Calculated properties

According to PET-OMAD-S (machine-learned potential), the (10-10) face of ordered Hf0.5Zr0.5C (R-3m) (3.8 Å thick) has an E_surf of 2.9 J m-2.

According to GGA-PBE, an O dopant on a N site (site 2 of 4) in alpha-N4Si3 (1 in every 16 substituted) has an energy of substitution of 1.2 eV.

According to GGA-PBEsol, the (001) face of Pd2Ga intermetallic (Pnma) (11.7 Å thick) has a work function φ of 4.6 eV.

According to LDA, a freestanding sheet of BiInSb2Te6 (Cm) (thickness 1 layer) (remark: doubtful) has an IP of 5.0 eV.

According to GGA-PBE, Pt3PdBi3Sb5 (P1) has a density of states N(E) averaged over approximately E_F ± 0.4 eV of 0.335 states/eV per atom and a mixing energy relative to Pt3PdBi8 and Pt3PdSb8 in the R-3 structure of 9.325 meV atom⁻¹.

According to MACE-MPA-0 (machine-learned potential), the indium aluminum gallium nitride In3Al2GaN6 (Cm) has a volume of 13 Å³/atom.

At the GGA-PBEsol level, a neutral Te-on-Sb antisite in SbTe2 (P-3m1) (27-atom cell) shows a density of states N(E) averaged over approximately E_F ± 0.4 eV of 0.520 states/eV per atom.

At the GGA-PBEsol level, a neutral Nb-site vacancy in yttrium niobium oxide YNbO4 (P21) (supercell size: 24 atoms) shows an average outward breathing displacement of the defect's nearest neighbours of 0.393 angstrom and a largest displacement of a host atom of 1.523 angstrom.

At the SevenNet-l3i5 (machine-learned potential) level, the palladium nickel silicide PdNiSi2 (Pmn21) shows a lowest optical-branch frequency at the BZ center (negative for an imaginary mode) of 77.75 cm^-1.

According to GGA-PBE, the (001) surface of In (I4/mmm) (4.3 Å film) has a work function φ of 3.8 eV. In experiments on In (I4/mmm), the work function is 4.16 eV.

At the GGA-PBEsol level, a Zn dopant on a B site in w-BN (P63mc) (1 in every 18 substituted) shows a lattice parameter a of 2.577 angstrom, a lattice parameter c of 4.274 angstrom, an average nearest-neighbor distance at the 4-coordinate dopant site of 1.835 angstrom and a ΔV_atom/V_atom of 4.396 %.

At the GGA-PBE level, the (100) face of NbW2Mo2 intermetallic (C2/m) (19.6 Å thick) shows an avg. NN distance r_NN of 2.690 angstrom, a film thickness (nucleus to nucleus) of 17.97 angstrom and a min. internuclear distance of 2.598 angstrom.

At the PBE+D3(BJ) level, Ge substituting for As in In2NAs (P-4m2) (1 in 8) shows a density of states N(E) averaged over approximately E_F ± 0.4 eV of 0.242 states/eV per atom.

At the GGA-PBE level, the (010) surface of NaLiH4N2 (Fdd2) (6.3 Å film) shows a computed E_g^dir of 2.260 eV.

According to rVV10, a thin (110)-oriented layer of Co2Pd intermetallic (approximately 7 Å thick, {100} in cubic notation, with silver replacing the outermost palladium) has a net magnetic moment μ of 1.2 μB per atom.

At the GGA-PBEsol level, the (100) face of Fe2Co4Ni intermetallic (C2/m) (5.0 Å thick) shows a computed E_g of 0.0 eV.

According to SevenNet-0+D3(BJ) (machine-learned potential), Hf3S5Se (Cm) has a lowest optical-branch frequency at the BZ center (negative for an imaginary mode) of 51.00 cm^-1.

At the GGA-PBE level, the (110) surface of rock-salt PbSe (Fm-3m) (8.8 Å film) shows an E_surf of 0.3 J m-2.

At the PBE+D3(BJ) level, ordered AlSe0.25S0.75 (P3m1) shows a lattice parameter a of 3.592 angstrom and a lattice parameter c of 15.87 angstrom.

At the vdW-DF-cx level, the (001) face of Al4GeO8 (C2/m) (7.6 Å thick) shows an EA of 5.0 eV.

According to LDA, the (100) surface of NaMnP (P4/nmm) (7.5 Å film) has a density of states N(E) averaged over approximately E_F ± 0.2 eV of 0.658 states/eV per atom, a spin polarisation near the Fermi level of -59.99 % and a largest atomic spin magnetic moment of 2.768 μB.

According to GGA-PBE, the (100) face of orthorhombic Ag3Sn (4.8 Å thick) has a density of states N(E) averaged over approximately E_F ± 0.2 eV of 0.469 states/eV per atom.

According to GGA-PBEsol, the gallium niobium oxide GaNbO4 (C2/m) has an E_f of -2.4 eV per atom.

At the GGA-PBE level, the (0001) face of hcp Cu (10.3 Å thick) shows a density of states N(E) averaged over approximately E_F ± 0.2 eV of 0.356 states/eV per atom.